crystal  space group  functional  result
tetragonal RhNiScGe3  I4/mmm  DFT (r2SCAN)  interband ε2 (3 eV) 15; interband ε2 (5 eV) 9.5
MnZrSnSe3  Cmcm  r²SCAN+rVV10  nearest neighbours (Mn–Se) 2.51 Å; nearest neighbours (Zr–Se) 2.74 Å; nearest neighbours (Mn–Sn) 2.95 Å
Ca2Pd5Au4  Fmmm  DFT (r2SCAN)  formation energy -0.42 eV per atom
hexagonal Zr4C2BiAs  P-6m2  DFT (r2SCAN)  electrons per atom (filled shells, Zr 4d) 2.9; electrons per atom (filled shells, C 2p) 3.3; band centre from the Fermi level (filled shells, C 2p) -3.19 eV; electrons per atom (filled shells, Bi 6s) 1.7; band centre from the Fermi level (filled shells, Bi 6s) -11.65 eV; electrons per atom (filled shells, Bi 6p) 3.4
MgAuZnGa  R3m  DFT (r2SCAN)  quadrupole coupling size (Zn) 1.07 MHz; highest NQR line (Zn) 0.322 MHz; field gradient Vzz (Ga) 6.70 ×10²¹ V/m²; field gradient's asymmetry (Ga) 0.00; quadrupole coupling size (Ga) 27.7 MHz; highest NQR line (Ga) 13.9 MHz
orthorhombic K2TeCl5  Cmcm  r²SCAN+rVV10  states at Fermi level with spin-orbit coupling 0.08 per eV per atom
trigonal GaMn2Sr3O9  P-3m1  DFT (r2SCAN)  Curie Weiss temperature -51 K
tetragonal SnTiCu2  P4/mmm  DFT (r2SCAN)  mean interband ε2 from 800 to 2500 nm 41
La8Ir3PtAu4  R-3m  DFT (r2SCAN)  nearest neighbours (La–Ir) 2.90 Å; nearest neighbours (La–Pt) 2.97 Å; nearest neighbours (La–Au) 3.13 Å
Na5AuCl4  I4/mmm  r²SCAN shifted to the HSE06 gap + spin-orbit coupling  refractive index at 589 nm (across c) 2.04; refractive index at 589 nm (along c) 1.86
orthorhombic SnPtGd  Pnma  DFT (r2SCAN)  bulk modulus 115 GPa
orthorhombic Zn3PtY  Cmcm  DFT (r2SCAN)  resistivity times mean free path along worst axis 13.0 ×10⁻¹⁶ Ω m²
orthorhombic Sc4SbS2  Cmcm  DFT (r2SCAN)  interband ε2 (3 eV) 6.1; interband ε2 (5 eV) 6.1
monoclinic HgAs2  P2_1/c  r²SCAN+rVV10  calculated band gap 0.34 eV
orthorhombic Pt2LaSr  Amm2  DFT (r2SCAN)  states at the Fermi level per eV per atom of its element (Sr 4d) 0.45; states at the Fermi level per eV per atom of its element (La 5d) 0.83; states at the Fermi level per eV per atom of its element (La 4f) 0.075; states at the Fermi level per eV per atom of its element (Pt 5d) 0.11
orthorhombic FeCrW  Imma  DFT (r2SCAN)  elastic constant (C44) 138 GPa; elastic constant (C55) 120 GPa; elastic constant (C66) 87.4 GPa
tetragonal TcLaSi  P4/nmm  DFT (r2SCAN)  wavelength (dip in reflectance) 460 nm; reflectance (dip in reflectance) 39 %
triclinic C15H18ClNO  P-1  r²SCAN + spin-orbit coupling  r2SCAN gap with the coupling 3.99 eV
tetragonal AgNi2Ti2  P4/mbm  DFT (r2SCAN)  mean Bader basin volume (Ti) 10.1 Å³; mean Bader basin volume (Ni) 15.7 Å³; mean Bader basin volume (Ag) 19.0 Å³
trigonal In2Pd3IrY2  P3m1  DFT (r2SCAN)  interband ε2 (0.5 eV) 105; interband ε2 (0.75 eV) 59; interband ε2 (1 eV) 25; interband ε2 (1.25 eV) 21; interband ε2 (1.5 eV) 17; interband ε2 (2 eV) 12
triclinic C20H13Cl2N3  P-1  r²SCAN+rVV10  mean Bader basin volume (C) 10.3 Å³; mean Bader basin volume (H) 6.3 Å³; mean Bader basin volume (N) 14.6 Å³; mean Bader basin volume (Cl) 29.1 Å³
monoclinic NbTaO4  C2/m  DFT (r2SCAN)  quadrupole coupling size (Nb) 67.7 MHz; highest NQR line (Nb) 10.6 MHz
tetragonal Al4GaPt  I4_1/amd  DFT (r2SCAN)  colour CIELAB (L*) 75; colour CIELAB (a*) 0.00; colour CIELAB (b*) -10; colour CIELAB (C*) 10
orthorhombic RuHfB4  Cmmm  DFT (r2SCAN)  mean Bader basin volume (Hf) 11.6 Å³; mean Bader basin volume (Ru) 13.3 Å³; mean Bader basin volume (B) 7.9 Å³